Calculated properties

When tetragonal Ru$_2$Mg$_2$O$_7$ in I4$_1$22, tetragonal is calculated with DFT-r2SCAN, the site magnetic moment (max.) is 1.25 μB, the saturation magnetisation μ_0M_s is 0.00 T and the energy change from FM to the most stable non-FM ordering is -166 meV per magnetic atom.
When Pt2V8O15 in C2/c is calculated with r2SCAN+U, the site magnetic moment (max.) is 1.52 μB, the saturation magnetisation μ_0M_s is 0.61 T and the energy change from FM to the most stable non-FM ordering is 5 meV per magnetic atom.
When Ba3SnN in P63/mmc is calculated with r2SCAN+rVV10, the site magnetic moment (max.) is 0.38 μB, the saturation magnetisation μ_0M_s is 0.06 T, the abs((N_↑ − N_↓)/(N_↑ + N_↓)) at E$_F$ is 48 % and the energy change from FM to the most stable non-FM ordering is 8 meV per magnetic atom.
We ran DFT-r2SCAN on CaCoC2 in Amm2 and found that its site magnetic moment (max.) is 1.07 μB, its saturation magnetisation μ_0M_s is 0.00 T, its abs((N_↑ − N_↓)/(N_↑ + N_↓)) at E$_F$ is 0.00 % and its energy change from FM to the most stable non-FM ordering is -15 meV per magnetic atom.
When tetragonal MnNaK$_2$F$_6$ in I4/mmm, tetragonal is calculated with r2SCAN+U (remark: the magnetic order is undecided), the site magnetic moment (max.) is 3.29 μB, the saturation magnetisation μ_0M_s is 0.33 T and the energy change from FM to the most stable non-FM ordering is 0.0 meV per magnetic atom.
When hexagonal Ga$_2$Ni$_3$Zr in P6$_3$/mmc, hexagonal is calculated with DFT-r2SCAN (remark: the magnetic order is undecided), the site magnetic moment (max.) is 0.24 μB, the saturation magnetisation μ_0M_s is 0.00 T, the abs((N_↑ − N_↓)/(N_↑ + N_↓)) at E$_F$ is 0.00 % and the energy change from FM to the most stable non-FM ordering is -2 meV per magnetic atom.
When FeTiO3 (R-3) is measured, the ordered moment is 4 μB (for Fe, approximate, neutron diffraction). When orthorhombic perovskite iron(II) titanate is calculated with r2SCAN+U, the site magnetic moment (max.) is 3.42 μB, the saturation magnetisation μ_0M_s is 0.00 T and the energy change from FM to the most stable non-FM ordering is -18 meV per magnetic atom.
We ran r2SCAN+rVV10 on In1 S2 Sm4 in Cmcm (remark: 4f moments left out; the magnetic order is undecided) and found that its site magnetic moment (max.) is 0.09 μB, its saturation magnetisation μ_0M_s is 0.05 T and its abs((N_↑ − N_↓)/(N_↑ + N_↓)) at E$_F$ is 19 %.
When monoclinic Mo$_2$Ba$_3$O$_8$ in C2, monoclinic is calculated with r2SCAN+U, the site magnetic moment (max.) is 0.42 μB, the saturation magnetisation μ_0M_s is 0.00 T and the energy change from FM to the most stable non-FM ordering is -1 meV per magnetic atom.
We ran DFT-HSE06 on tetragonal CuRa$_2$SeO$_6$ in I4/mmm, tetragonal and found that its site magnetic moment (max.) is 0.74 μB, its saturation magnetisation μ_0M_s is 0.00 T and its energy change from FM to the most stable non-FM ordering is -26 meV per magnetic atom.
We ran DFT-r2SCAN on NiPt8 in I4/mmm and found that its site magnetic moment (max.) is 1.27 μB, its saturation magnetisation μ_0M_s is 0.25 T, its abs((N_↑ − N_↓)/(N_↑ + N_↓)) at E$_F$ is 13 % and its energy change from FM to the most stable non-FM ordering is 15 meV per magnetic atom.
We ran DFT-r2SCAN on ScCu3Ga2 in P6/mmm (remark: the magnetic order is undecided) and found that its site magnetic moment (max.) is 0.10 μB, its saturation magnetisation μ_0M_s is 0.01 T, its abs((N_↑ − N_↓)/(N_↑ + N_↓)) at E$_F$ is 14 % and its energy change from FM to the most stable non-FM ordering is -2 meV per magnetic atom.
When monoclinic SnEuI$_4$ in P2$_1$, monoclinic is calculated with DFT-r2SCAN (remark: the magnetic order is undecided), the site magnetic moment (max.) is 6.93 μB, the saturation magnetisation μ_0M_s is 0.32 T and the energy change from FM to the most stable non-FM ordering is 0.0 meV per magnetic atom.
When Ti4CrGe3 in I4/mcm is calculated with DFT-r2SCAN, the site magnetic moment (max.) is 2.55 μB, the saturation magnetisation μ_0M_s is 0.00 T, the abs((N_↑ − N_↓)/(N_↑ + N_↓)) at E$_F$ is 0.00 % and the energy change from FM to the most stable non-FM ordering is -250 meV per magnetic atom.
When MgVO3 in Cmcm is calculated with r2SCAN+U (remark: the magnetic order is undecided), the site magnetic moment (max.) is 0.72 μB, the saturation magnetisation μ_0M_s is 0.00 T and the energy change from FM to the most stable non-FM ordering is 0.0 meV per magnetic atom.
We ran DFT-r2SCAN on orthorhombic NbRuSr$_4$O$_8$ in Cmmm, orthorhombic and found that its site magnetic moment (max.) is 0.60 μB, its saturation magnetisation μ_0M_s is 0.00 T and its energy change from FM to the most stable non-FM ordering is -2 meV per magnetic atom.